Computed values

Crystal  Symmetry  System  Functional  Remark  Energy relative to the ferromagnetic start [meV per Co atom]
Co3Pd2  #139  NSP calculation  DFT-PBE  doubtful: it includes the strain energy of another functional's geometry  374.4
Co3Pd  #44  NSP calculation  DFT-PBEsol  -  308.9
Cs3CoBr5  #140  AFM, alternating (101) planes  PBEsol+U  doubtful: it includes the strain energy of another functional's geometry  -0.13
cubic perovskite SrCoO3  -  NSP calculation  DFT-PBEsol  doubtful: it includes the strain energy of another functional's geometry  432.3
CoAl  #166  NSP calculation  rSCAN  doubtful: it includes the strain energy of another functional's geometry  93.25
CoAg2Al  P3m1  no spin  DFT-r2SCAN  doubtful: it includes the strain energy of another functional's geometry  321.9
Co2OS  #166  NSP calculation  DFT-PBEsol  -  31.31
trirutile CoTa2O6  -  NSP calculation  DFT-r2SCAN  -  1280
Co2Si  #225  AFM, alternating (110) planes  DFT (LDA)  doubtful: it includes the strain energy of another functional's geometry  1.17
Sr3MgCoO6  #167  AFM, alternating (0001) planes  PBE+U  doubtful: it includes the strain energy of another functional's geometry  -47.26
CoZn  #191  AFM, alternating (0001) planes  DFT-PBEsol  doubtful: it includes the strain energy of another functional's geometry  2.31
Pd3Co3GeSi2  #174  NSP calculation  DFT-PBEsol  doubtful: it includes the strain energy of another functional's geometry  11.13
CoAuAg2  Pmm2  no spin  DFT (LDA)  doubtful: it includes the strain energy of another functional's geometry  200.5
SrCo2O3  #65  NSP calculation  DFT-PBEsol  doubtful: it includes the strain energy of another functional's geometry  77.84
clinopyroxene CoGeO3  -  NSP calculation  MS2  doubtful: it includes the strain energy of another functional's geometry  747.9
ThCr2Si2-type BaCo2As2  -  NSP calculation  DFT-PBEsol  doubtful: it includes the strain energy of another functional's geometry  1.33
shandite-type Co3Sn2S2  -  NSP calculation  PBE+U  doubtful: it includes the strain energy of another functional's geometry  211.9
cattierite (CoS2)  -  NSP calculation  DFT (LDA)  doubtful: it includes the strain energy of another functional's geometry  -24.50
TaNb2Co3  #123  NSP calculation  DFT (LDA)  doubtful: it includes the strain energy of another functional's geometry  -172.5
C15 ZrCo2  -  NSP calculation  PW91  doubtful: it includes the strain energy of another functional's geometry  0.04
CoAg2Al2  R-3m  spins alternating (0001) planes  WC  doubtful: it includes the strain energy of another functional's geometry  5.27
antiperovskite MgCCo3  Pm-3m  spins alternating (111) planes  DFT (LDA)  doubtful: it includes the strain energy of another functional's geometry  1.66
GeCo  #221  AFM, alternating (001) planes  DFT-PBEsol  doubtful: it includes the strain energy of another functional's geometry  26.25
CoZrH3  Cmcm  spins alternating (001) planes  LDA (VWN)  doubtful: it includes the strain energy of another functional's geometry  -0.94